1. a-InGaZnO4 (cooling rate 3 K/ps), In atom (bonded to 5 O at 2.07 to 2.35 Å), pristine, quenched model 5: HSE06 on r²SCAN geometries (remark: such values missed their lab check, which had only other elements; a learned potential made the glass) quadrupole coupling C_Q of ¹¹⁵In 193 MHz